{"compound": "Cu₂ZnGeTe₂Se₂", "space_group": "Fmm2", "method": "DFT (r2SCAN)", "calculated energy gap [eV]": 0.00}
{"compound": "Cd₄SSe₃", "space_group": "Pm", "system": "neutral interstitial Cd, supercell size: 32 atoms", "method": "DFT (r2SCAN)", "max. displacement of host atoms [Å]": 0.354}